Calculated properties

orthorhombic Ir5WTa6 (space group Cmmm) by HISS -> electronic density of states near the Fermi level (within about 0.4 eV) 0.599 states/eV per atom
cubic InAuHf (space group F-43m) by DFT (LDA) -> conduction-band effective mass 0.32 m_e
orthorhombic PtPdV (space group Pmmm), superlattice with 1/1 periodicity by vdW-DF-cx (remark: doubtful: it includes the strain energy of another functional's geometry) -> enthalpy of formation -0.44 eV atom⁻¹
NbIr3 (space group Pm-3m) by optPBE-vdW -> enthalpy of formation -0.63 eV atom⁻¹
SnSiC (space group I-4m2) by vdW-DF2 -> electronic density of states near the Fermi level (within about 0.4 eV) 0.353 states/eV per atom
orthorhombic CdCu2GeSe2S2 (space group Fmm2), superlattice with 1/1 periodicity by PET-OMAD-S (machine-learned potential) -> polycrystalline shear modulus in the Voigt-Reuss-Hill approximation 24.03 GPa, polycrystalline Young's modulus (Hill) 64.63 GPa, ω_max(Γ) of the simulation cell 332.9 cm⁻¹, Hill-averaged Poisson ratio 0.344, longitudinal sound velocity vl (polycrystalline) 4.370 km/s, transverse acoustic velocity vT in polycrystalline form 2.128 km/s
orthorhombic Pd3Nb (space group Pmmn) by MS2 (remark: doubtful: it includes the strain energy of another functional's geometry) -> enthalpy of formation -0.44 eV atom⁻¹
hexagonal molybdenum phosphide (space group P6_3/mmc) by DFT (r2SCAN) -> enthalpy of formation -0.65 eV atom⁻¹
monoclinic Bi2CaO4 (space group C2/m) by DFT-PBEsol -> median of the energy distribution of optical transitions 6.074 eV
Sc4Cu2ZnAl (space group R-3m) by DFT (r2SCAN) -> average volume per atom 18.1 A^3/atom
cubic AlPd3 (space group Pm-3m) by DFT-PBEsol -> enthalpy of formation -0.63 eV atom⁻¹
orthorhombic Pb4Ca2Te3Se3 (space group Pmmn), superlattice with 2/2 periodicity by SevenNet-0 (machine-learned potential) -> polycrystalline shear modulus in the Voigt-Reuss-Hill approximation 20.39 GPa, polycrystalline Young's modulus (Hill) 52.31 GPa, Hill-averaged Poisson ratio 0.282, longitudinal sound velocity vl (polycrystalline) 3.183 km/s, transverse acoustic velocity vT in polycrystalline form 1.753 km/s, Debye temperature from elastic constants 183.4 K